rev-vdW-DF2 predicts that ZrSnHfSe5Te (Cm, #8) (remark: doubtful: it includes the strain energy of another functional's geometry) has an E_mix (ref. Hf2ZrSe5Te and Sn2ZrSe5Te, both Cm) of 17.15 meV/atom.